Simulation summary

monoclinic In$_3$AlGaPAs$_4$ in C2, #5 by r²SCAN → formation energy -0.43 eV/atom